Simulation summary

CH3C/Mo(321) was studied in optB88-vdW//rev-vdW-DF2 (remark: the same calculation in rev-vdW-DF2 missed its lab check), where its formation energy (against CH4(g) and H2(g)) equals 0.95 eV. An In atom (bonded to 6 O; 3.36 Å from the defect) (the higher in coupling of 2 such) at an O vacancy holding two H (charge 0; as two H on metals; the missing O was bonded to 2 Ga and 1 Zn; nearest metals Ga at 1.9 Å, Zn at 2.1 Å, Ga at 2.2 Å, In at 3.4 Å and Ga at 3.7 Å) in amorphous InGaZnO4 of low density (5.24 g/cm³) was studied in r2SCAN (remark: such values missed their lab check, which had only other elements; a learned potential made the glass), where its quadrupole coupling C_Q of ¹¹⁵In equals -264 MHz and its field-gradient asymmetry η equals 0.26.